Formula & Space group & Case & Functional & Remark & Result & observed \\
\hline
La$_{3}$GaBr$_{3}$ & Pm-3m, cubic & r2SCAN structure & HSE06 & without dispersion, so weakly bound layers or chains may lie too far apart & product ρλ of resistivity and mean free path (constant mean free path) 48.8 ×10⁻¹⁶ Ω m² & - \\
(2×2)-O_hcp/Ru(0001) at θ_O = 0.25 & - & C atom (in C3H7ClSi; bonded to 3 H and C) of reacted Si(nPr)Cl3 (split into C3H7ClSi (on O and Ru) and 2 × Cl (on Ru)), coverage 0.99 per nm² & r2SCAN ΔSCF on r2SCAN+rVV10 geometries & not checked against measurements; other products may be lower & initial-state part of the C 1s shift (relative to C bonded to 3 H and C in gaseous Si(nPr)Cl3, after adding the adsorbate-free surface's work function) 0.10 eV & - \\
aqueous-phase Ge-O bond scission by NH$_{3}$ in the SiGe oxide model cluster Ge(OH)$_{3}$-OSiH$_{3}$ & - & 3 further explicit waters, etchant at 1 mol/L, associative path & PBE0-D3(BJ)/SMD//B3LYP-D4 & this method missed its lab check; the change with temperature is unreliable & log10 of the Eyring rate per bond in s⁻¹ (80 °C, 1 mol/L of etchant) 0.9 & - \\
Cu_6/1T-SnS$_{2}$ (monolayer) & - & lowest heaped or upright form & r2SCAN+rVV10 & - & shortest Cu-Cu distance within the cluster 2.29 Å; shortest distance to a surface S atom 2.17 Å; net Bader charge on the cluster 1.78 e; net Hirshfeld spin moment on the cluster 0.0 μB; adhesion energy against the free cluster frozen in this shape (positive if bound) 6.98 eV & - \\
amorphous Al$_{2}$O$_{3}$ surface with an OH density of 7.2 nm⁻² & - & reaction MoCl5 → MoCl4* + Cl* at a full inhibitor layer of butylsilane (bound by SiH3(nBu) + H* → SiC4H11* + H2; 2.7 per nm²), 1.11 nm² cell, gas at 10 Pa & transition-state theory on r2SCAN+rVV10 & not checked against measurements; an unconfirmed saddle; one patch of a glass that a learned potential made; the product can fall back, so it assumes a further step that takes 1 s; the slab has a lower form; with estimated vibrations & log10 of the net rate per site in s⁻¹, ignoring competing reactions (250 °C) -8.9; log10 of the net rate per site in s⁻¹, ignoring competing reactions (400 °C) -10.0; log10 of the net rate per site in s⁻¹, ignoring competing reactions (550 °C) -10.7 & - \\
gaseous TaF5(OH2)⁺ & - & doublet, rearranged, cation of: aquapentafluorotantalum & ωB97X-D3(BJ) & - & zero-point energy 0.835 eV & - \\
reaction 1/2 [CoCl2]2(g) + H2(g) → Co(s) + 2 HCl(g) & - & - & RPBE//rev-vdW-DF2 & this method missed its lab check, putting depositions too far uphill & electronic reaction energy -0.40 eV; reaction free energy with each gas at 1 bar (200 °C) -0.59 eV; reaction free energy with each gas at 1 bar (300 °C) -0.63 eV; reaction free energy with each gas at 1 bar (400 °C) -0.67 eV & - \\
N$_{2}$O adsorption on Si(100)-2×1 with a single H on each atom of every dimer & - & coverage 0.85 per nm², intact & r2SCAN+rVV10 & not checked against measurements; at best metastable, as a reacted form is lower in r2SCAN+rVV10 & adsorption energy (negative if bound) -0.18 eV & - \\
perovskite BaTiO$_{3}$ with 1 Ti replaced by Y and 1 O by F in a supercell of 8 formula units & - & lowest arrangement found, stress-free, space group P1 & LDA & not checked against measurements & calculated band gap 2.15 eV & - \\
c-In$_{2}$O$_{3}$ & - & $\mathrm{Na_{In}}$ center, charge -1, spin 1/2, on the In site with 6 O at a mean 2.18 Å, about C1 symmetry, nucleus: O with 4 In at 2.13 to 2.25 Å, 2.69 Å from the atom with the most spin & HSE06 & this charge is never the stable one & net p spin on the atom (in its PAW sphere) 0.055 electrons & - \\
Al–I bond cleavage in Al(CH$_{3}$CH(CH$_{2}$)CH$_{3}$)I* to give Al(CH$_{3}$CH(CH$_{2}$)CH$_{3}$)* and I* on Al-terminated Al$_{3}$Ta(110) & - & - & rev-vdW-DF2 & this method puts whole depositions too far uphill & reaction energy (each species adsorbed separately) 0.31 eV & - \\
(0001)-oriented beta-Si$_{3}$N$_{4}$ with surface concentrations of 6.0 NH$_{2}$/nm2 and 6.0 NH/nm2 & - & reaction N-SiH2(NEt2)* + N → N-SiH(NEt2)* + NH (hydrogen abstraction by a radical; following N-H* + SiH2(NEt2)2 → N-SiH2(NEt2)* + HNEt2; the grafted Si is bonded to one NH of the surface), 1.50 nm² cell & HSE06-D3(BJ)//r2SCAN+rVV10 & - & calculated gap of the thin slab with its surface states (before the step) 4.20 eV; highest occupied level of the slab (before the step, relative to vacuum) -4.97 eV; lowest unoccupied level of the slab (before the step, relative to vacuum) -0.77 eV; calculated gap of the thin slab with its surface states (at the transition state) 2.49 eV; calculated gap of the thin slab with its surface states (after the step, with any gaseous product gone) 2.65 eV; highest occupied level of the slab (after the step, with any gaseous product gone, relative to vacuum) -4.19 eV & - \\
pair of neutral Se and Rh atoms in vacuum & - & lowest electronic state found, positive if the Rh end is positive & scalar-relativistic r2SCAN & - & dipole moment (0.3 Å apart) -0.56 D; dipole moment (0.35 Å apart) -1.73 D; dipole moment (0.4 Å apart) 0.22 D; dipole moment (0.45 Å apart) -0.32 D; dipole moment (0.5 Å apart) -1.65 D; dipole moment (0.6 Å apart) -1.77 D & - \\
(110) face of bare tungsten & - & ordered monolayer of the carboxylic acid C12H24O3 (R-COOH → RCOO* + ½ H2, R = 11-hydroxyundecyl) & optB88-vdW on rev-vdW-DF2 geometries & not checked against measurements; a small difference, which magnifies errors & reaction energy per added molecule (on going from 4.04 to 4.72 per nm², negative if favourable) -4.1 eV & - \\
free-standing (112) slab of tetragonal (P42/nmc) HfO$_{2}$ with 8 cation layers & - & indexed on a 3.6 × 3.6 × 5.2 Å cell, with 3 H2O taken up on each face per 36 Å² cell & r2SCAN+rVV10 & not checked against measurements & energy of the crystal that it was cut from relative to the bulk monoclinic (P21/c) phase 127.8 meV per cation & - \\
B2 PdAl & Pm-3m, cubic & r2SCAN structure & LAK & - & product ρλ of resistivity and mean free path (constant mean free path) 8.12 ×10⁻¹⁶ Ω m² & - \\
pristine Cu$_{2}$O(111) & - & ordered monolayer of the phosphonic acid C10H6F17O3P (R-PO(OH)2 → RPO3H* + H*, R = 1H,1H,2H,2H-perfluorodecyl, H* on a surface anion), 1.61 molecules per nm², 1 per cell & optB88-vdW on rev-vdW-DF2 geometries & not checked against measurements; a non-stoichiometric surface may be more stable; protons moved, so the layer isn't quite the equation's product; includes a rearrangement of the surface & reaction energy per molecule (from the uncoated surface and the gas, negative if favourable) -3.30 eV & - \\
Pd$_{2}$Si & P-62m, hexagonal & (10-11) surface plane, outer planes as cut: PdSi/Si/Pd/Pd at depths of 0.0/0.5/0.7/1.2 Å & rev-vdW-DF2 & not checked against measurements & work function 4.92 eV & Pd2Si (P-62m): work function 5.1 eV \\
In_Si defect in a free-standing MoSi$_{2}$N$_{4}$ monolayer & - & - & dielectric-dependent range-separated hybrid r2SCAN & - & most stable charge with Fermi level in mid gap -1 e; highest stable charge 0.00 e; lowest stable charge -1 e & - \\
non-crystalline In–Ga–Zn oxide with [In]:[Ga]:[Zn] = 1:3:6 & - & O atom (neighbours Ga at 1.86 Å (which has 3 O), Zn at 2.02 Å (4 O), Zn at 2.10 Å (4 O), Zn at 2.16 Å (5 O); 3.2 Å from the defect) at an O vacancy (charge +1; the missing O was bonded to 1 Ga and 2 Zn; nearest metals Zn at 1.6 Å, Ga at 1.8 Å, Zn at 2.4 Å, Zn at 2.6 Å and Ga at 2.8 Å) & r²SCAN & a learned potential made the glass; this form is never the stable one in HSE06 & net s spin on the atom (in its PAW sphere) 0.003 electrons; net p spin on the atom (in its PAW sphere) 0.057 electrons & - \\
non-crystalline In–Ga–Zn oxide with [In]:[Ga]:[Zn] = 1:3:2 & - & Zn atom (bonded to 4 O at 1.96 to 2.04 Å), defect-free, quenched sample 7 & LAK on r2SCAN geometries & such values missed their lab check; a learned potential made the glass & quadrupole coupling C_Q of ⁶⁷Zn 31.6 MHz & - \\
initially adsorbate-free monoclinic ZrO$_{2}$(-111) after uptake of 6.8 HCl per nm² & - & 1.33 nm² cell & r2SCAN+rVV10 & a rebuilt layer, which a real surface needn't reach; from a provisional projection & mean ICOHP of the intact back bonds to O before the modification (surface Zr bonded to 1 Cl of the added atoms) -3.89 eV; mean ICOHP of the intact back bonds to O after the modification (surface Zr bonded to 1 Cl of the added atoms) -4.10 eV & - \\
MoH2(cyclo[CCHCHCHCH])Cp adsorbed on Mo/N-terminated β-Mo2N(001) & - & - & optB88-vdW//rev-vdW-DF2 & the same calculation in rev-vdW-DF2 missed its lab check & formation energy (against Mo(s), CH4(g) and H2(g)) 8.14 eV & - \\
Ta_2/1T-HfS$_{2}$ (monolayer) & - & unreacted with the surface & rev-vdW-DF2 & the same calculation in r2SCAN+rVV10 missed its lab check; rests on an intact structure that is metastable against reacting with the surface & energy of the heaped or upright form less the flat-lying form 1.25 eV & - \\
an isolated pair of neutral P and Ge atoms & - & lowest electronic state found, classical scattering by the repulsive part of the potential, Ge striking P at rest, by laboratory energy & scalar-relativistic r2SCAN & not checked against measurements & nuclear stopping cross section (at 334 eV) 456 eV Å²; nuclear stopping cross section (at 1003 eV) 795 eV Å²; nuclear stopping cross section (at 3345 eV) 1370 eV Å²; nuclear stopping cross section (at 10035 eV) 1920 eV Å² & - \\
surface-bound C atom on a slab of CoAl(110) with Al and Co in the top layer & - & 1.5 C atoms/nm², most stable site & rev-vdW-DF2 & - & height of C above the clean surface's top atoms 0.30 Å; distance from C to the nearest Co 1.74 Å; distance from C to the nearest Al 2.08 Å; Bader charge of C -1.56 e & - \\
tetragonal Hf$_{0.5}$Zr$_{0.5}$O$_{2}$ (P42/nmc) with cation sites 6.25% occupied by Sn and O sites 3.12% vacant, uncompensated & - & stress-free, one quasi-random Hf15Zr15Sn2O62 cell & r2SCAN+rVV10 & not checked against measurements & Hill bulk modulus 188 GPa; Hill shear modulus 59 GPa & - \\
the reaction Co(CO)2* → Co(CO)* + CO* on Co/Si-terminated CoSi2(110) & - & - & harmonic transition-state theory on rev-vdW-DF2 & this method missed its lab check on barriers; no saddle was found on the path & log10 of the forward rate constant in s⁻¹ (200 °C) 12.2; log10 of the forward rate constant in s⁻¹ (300 °C) 12.5; log10 of the forward rate constant in s⁻¹ (400 °C) 12.7; log10 of the backward rate constant in s⁻¹ (300 °C, per site at unit coverages) 0.4 & - \\
reaction InHFCl(g) + e⁻ → InHCl⁺(g) + F(g) + 2e⁻ & - & - & ωB97M-V//ωB97X-D3(BJ) & not checked against measurements & thermochemical threshold energy at 0 K 12.16 eV & - \\
gaseous N,N'-diisopropyl-N'',N''-dimethylguanidine (Hguan) & - & C atom (bonded to 3 H and C; C-C 1.52 Å; one of 2 alike), isolated molecule & HSE06 ΔSCF on r2SCAN+rVV10 geometries & - & core-level C 1s binding energy (from the vacuum level, calibrated to one measured line) 289.91 eV; core-level C 1s binding-energy shift (relative to C bonded to 4 H in gaseous CH4) -0.93 eV & - \\
CH$_{2}$CCH$_{2}$ on Ni-terminated delta-Ni$_{2}$Si(100) (axes b < a < c) & - & - & optB88-vdW//rev-vdW-DF2 & the same calculation in rev-vdW-DF2 missed its lab check on binding energies & harmonic free energy of adsorption at 10 Pa (200 °C) -0.33 eV; harmonic free energy of adsorption at 10 Pa (300 °C) -0.07 eV; harmonic free energy of adsorption at 10 Pa (400 °C) 0.19 eV & - \\
interstitial oxygen in amorphous indium gallium zinc oxide (In:Ga:Zn = 3:2:1) & - & at a site where it rests at charge 0 as a peroxide ion, with O bonded to Ga at 1.89 Å, Ga at 2.06 Å, and O bonded to Ga at 2.08 Å, In at 2.15 Å, In at 2.34 Å & r²SCAN & a learned potential made the glass; not checked against measurements, and a related check on crystals missed; a single hole may be bound too weakly; one site in one model & effective correlation energy U 0.06 eV & - \\